Computed values

Within ωB97M-V//r2SCAN+rVV10 with a CCSD(T) cluster correction, the reaction O-H* + SiMe2Cl2 → O-SiMe2Cl* + HCl (SiMe2Cl2 = dichlorodimethylsilane) on OH-terminated amorphous SiO2 (4.1 OH nm⁻²) (slab cell with a surface area of 1.45 nm²) (remark: r2SCAN+rVV10 missed its lab check on barriers; one patch of a glass that a learned potential made; the reference surface relaxed to a lower form; the slab has a lower form) is found to have a TS energy relative to separated reactants of 0.30 eV.
gaseous W(C4H6)(C5H5)(allyl) (C4H6 has SMILES C=CC=C) (from the crystal with space group P21/c, 4 formula units per primitive cell, hypothetical packing copied from the Mo analogue) was studied in rev-vdW-DF2, where its permanent electric dipole moment (μ) equals 1.28 D and its mean W–C bond distance equals 2.300 Å.
A Zn atom (bonded to 4 O; 3.04 Å from the defect) at interstitial H (charge +1; as a hydroxyl; nearest metals In at 2.6 Å, In at 2.7 Å, Zn at 2.7 Å, Zn at 2.8 Å and Zn at 3.0 Å) in amorphous InGaZnO_x (In/Ga/Zn molar ratio 2/1/2) was studied in LAK on r2SCAN geometries (remark: such values missed their lab check; a learned potential made the glass), where its ⁶⁷Zn NMR quadrupolar coupling parameter C_Q equals -22.1 MHz.
A defect pair of H at an interstitial site and a N substitutional on O (H_i–N_O) in β-Ga2O3 in C2/m, monoclinic (charge +1, spin 1/2, on the O site with 3 Ga at a mean 1.87 Å, about C1 symmetry, nucleus: O with 3 Ga at 1.84 to 1.96 Å, 2.68 Å from the atom with the most spin) was studied in hybrid DFT (HSE06) (remark: this charge is never the stable one), where its ¹⁷O isotropic hyperfine coupling constant equals -20.6 MHz, its ¹⁷O dipolar hyperfine coupling T (A∥ = a_iso + 2T) equals -9.08 MHz, its electric quadrupole interaction constant eQV_zz/h of O-17 equals 5.69 MHz, its asymmetry parameter η equals 0.09, its N↑ − N↓ in the atom's Voronoi cell equals 0.051 electrons and its atomic s spin population ρ_s (PAW sphere) equals 0.003 electrons.